DFT results

LiAgPb2Br6 (R3); r²SCAN+rVV10; splitting of the top two valence bands 0.00 eV